Computed values

DFT (r2SCAN) gives TcH in P6_3/mmc a calculated bandgap of 0.00 eV.
hybrid DFT (HSE06) predicts that BaSrMgTeO6 in F-43m has a calculated bandgap of 4.18 eV.
hybrid DFT (HSE06) gives LiGeBr3 in Pna2_1 a calculated bandgap of 4.18 eV.
DD-r²SCANH with spin-orbit coupling gives K4Ge2SiTe6 in P1 a calculated bandgap of 2.18 eV.
hybrid DFT (HSE06) gives PbCuAsO4 in P-1 a calculated bandgap of 3.29 eV.
DFT (r2SCAN) predicts that CsKAu in C2/m has a calculated bandgap of 0.00 eV.
hybrid DFT (HSE06) gives cubic BaTiO3 in Pm-3m a calculated bandgap of 3.26 eV. Experiment gives it a band gap of 3.41 eV (thermal gap from high-temperature equilibrium conductivity (above 600 C), conductivity minimum vs PO2).
HSE06+D3 gives Cs6OSe2 in Fm-3m a calculated bandgap of 3.03 eV.
r²SCAN+rVV10 gives ordered SiNI0.5Br0.5 in C2 a calculated bandgap of 3.71 eV.
hybrid DFT (HSE06) predicts that Ba2MnS3 in Pnma has a calculated bandgap of 2.78 eV.
HSE06+D3 gives Sc3AsSe2I2 in Immm a calculated bandgap of 0.92 eV.
GW (G0W0@r²SCAN) gives Mg2CdAs2 in P3m1 (start: r²SCAN) a calculated bandgap of 1.20 eV.
an optimally tuned hybrid with spin-orbit coupling gives Bi2NbO4(AsO4) in I-4 a calculated bandgap of 4.01 eV.
hybrid DFT (HSE06) predicts that ScI2F in Immm has a calculated bandgap of 2.50 eV.
hybrid DFT (HSE06) gives Na2TlInBr4 in Amm2 a calculated bandgap of 2.10 eV.
DFT-PBE gives Y2PtAu in Fm-3m a calculated bandgap of 0.00 eV.